Within TASK, an As vacancy near the interface of Al2O3 on In0.5Ga0.5As(110) (0.6 Å into the In0.5Ga0.5As from interface 1, the upper (110) face of In0.5Ga0.5As against Al2O3, at a site bonded to 1 Al + 2 Ga + 1 In) (remark: one site in one model; a metastable level in HSE06; the same calculation in HSE06 missed its lab check) is found to have a transition level above valence band of In0.5Ga0.5As (+1/0) of 0.34 eV.